According to DFT-r2SCAN, ScTaC2 (Pmmn) (-3% uniaxial strain along [100]) has a distance from scandium to the furthest atom in its first coordination sphere of 2.329 Å and an average transverse strain of 0.608 %.
At the DFT-r2SCAN level, Sc₂CuC₂ (C2/m) (-3% uniaxial strain along [001]) shows a distance from scandium to the furthest atom in its first coordination sphere of 2.418 Å and an average transverse strain of 0.947 %.
At the DFT-r2SCAN level, LaSc2Si4 (Immm) (-1% biaxial strain in the (001) plane) shows a distance from scandium to the furthest atom in its first coordination sphere of 2.863 Å and a (001) out-of-plane strain of 0.432 %.
According to DFT-r2SCAN, Sc₃Se₂S₂ (C2/m) (+2% uniaxial strain along [010]) has a distance from scandium to the furthest atom in its first coordination sphere of 2.803 Å and an average transverse strain of -0.519 %.
At the DFT-r2SCAN level, Y6ScInN8 (P2/m) (-1.5% biaxial strain in the (100) plane) shows a distance from scandium to the furthest atom in its first coordination sphere of 2.381 Å and a (100) out-of-plane strain of 0.990 %.
According to DFT-r2SCAN, YSc₂Al₂N₅ (C2/m) (-1% biaxial strain in the (001) plane) has a distance from scandium to the furthest atom in its first coordination sphere of 2.300 Å and a (001) out-of-plane strain of 0.386 %.